| compound | space group | theory | result |
|---|---|---|---|
| Hf3MoFe8 | R3m | r2SCAN meta-GGA | electric field gradient Vzz at Mo -0.21 ×10²¹ V/m²; Mo quadrupolar asymmetry parameter ηQ 0.00; magnitude of e²qQ/h at the Mo site 0.110 MHz; highest ν_NQR(Mo) 0.033 MHz |
| YPt2Al9 | I4_1/amd | r2SCAN meta-GGA | ε″ (interband, 0.5 eV) 96; ε″ (interband, 0.75 eV) 89; ε″ (interband, 1 eV) 59; ε″ (interband, 1.25 eV) 48; ε″ (interband, 1.5 eV) 41; ε″ (interband, 2 eV) 31 |